formula  space group  case  theory  remark  result
Fe3Pt8Al  P2/m  -  DFT (r2SCAN)  -  maximum local magnetic moment 3.59 μB; saturation magnetization 0.00 T; modulus of the electron spin polarization P(EF) 0.00 %; magnetic energy difference ΔE = E_other − EFM (lowest-energy other order) -114 meV per magnetic atom
TiMoBe4  P63/mmc  -  DFT-PBEsol  the magnetic order is undecided  maximum local magnetic moment 0.21 μB; saturation magnetization 0.07 T; modulus of the electron spin polarization P(EF) 7 %; magnetic energy difference ΔE = E_other − EFM (lowest-energy other order) 1 meV per magnetic atom
Mo5N4  Cmmm  -  DFT (r2SCAN)  -  ΔHf -0.42 eV/atom
cubic antiperovskite Sr3SbN  -  -  DFT (r2SCAN)  -  ΔHf -1.13 eV/atom
ZrSnS4  P63/mmc  -  r2SCAN+rVV10  -  V/N 22.7 Å³/atom
Mn2TeSe  P-6m2  -  DFT (r2SCAN)  -  bulk modulus B 61 GPa
Ti3NbP5  P3m1  -  r2SCAN+rVV10  -  ΔHf -1.07 eV/atom
W2Si2O7  C2/m  -  r2SCAN+U  -  shear modulus 69 GPa; modulus of elasticity 184 GPa
Ca2RuO5  P212121  -  DFT (r2SCAN)  -  ΔHf -2.17 eV/atom
Fe2PdS4  P21/c  -  HSE06+D3  -  V/N 18.9 Å³/atom
NaSrNi2Ti8N12  C2/m  -  DFT (r2SCAN)  -  bulk modulus B 207 GPa
Y4Fe3CoB4  P-42m  -  DFT (r2SCAN)  -  ΔHf -0.33 eV/atom
LaZnO2  P-1  -  DFT (r2SCAN)  -  ΔHf -2.61 eV/atom
WCo6Ge  Fm-3m  u: 7.9, j: 0.93, double counting: fixed, bands: r2scan, kelvin: 600  r2SCAN+DMFT at 600 K with U = 7.9 eV, J = 0.93 eV and a fixed double counting  -  percentage of magnetic-ion-derived states at the poorer edge of the DMFT gap Eg, reported as 0 if Eg is zero or set by a wide band 0.00 %
RbNaCrSe2  P21/m  -  r2SCAN+rVV10  -  mass density 4.05 g/cm3; signed distance to the hull of all other phases (positive above) 79 meV per atom; cohesion energy 3.26 eV/atom
La2SnBi  Cmcm  -  DFT (r2SCAN)  -  density of states at the Fermi level 0.50 per eV per atom